First-principles data

formula; theory; remark; thermochemical threshold at 0 K [eV]
gas-phase dissociative ionization e⁻ + Zr(NMe2)3(SMe) → Zr(NMe2)2(SMe) + NMe2⁺ (rearranged) + 2 e⁻; B2GP-PLYP-D3(BJ)//ωB97X-D3(BJ); not checked against measurements; 9.71
the gas-phase dissociative ionization e⁻ + ScCl2(NEt2) → ScCl(NEt2)⁺ + Cl + 2 e⁻; CCSD(T)//ωB97X-D3(BJ); not checked against measurements; 11.12